We ran r²SCAN+rVV10 on AlN(0001) with every outermost Al singly capped (NH₂:NH₃ = 3:1), after adsorptive uptake of 8.0 HF nm⁻² (1.00 nm² cell) (remark: from a provisional projection; the polar slab has an unscreened field) and found that its mean F-Al ICOHP (added F bonded to 1 Al) is -7.30 eV and its mean F-Al bond order ICOBI (added F bonded to 1 Al) is 0.56.
We ran r²SCAN+rVV10 on initially unpassivated aluminum (111) surface with fluorine adsorbed to an areal density of 7.3 atoms/nm² (0.83 nm² cell) (remark: a rebuilt layer, which a real surface needn't reach; from a provisional projection) and found that its mean F-Al ICOHP (added F bonded to 2 Al, with at least one of those over 0.6 Å above it) is -4.57 eV and its mean F-Al bond order ICOBI (added F bonded to 2 Al, with at least one of those over 0.6 Å above it) is 0.36.
We ran r²SCAN+rVV10 on initially bare α-Al2O3(0001), after replacing 5.1 O per nm² by 2 F each (1.37 nm² cell) (remark: from a provisional projection) and found that its mean F-Al ICOHP (added F bonded to 2 Al) is -5.08 eV and its mean F-Al bond order ICOBI (added F bonded to 2 Al) is 0.37.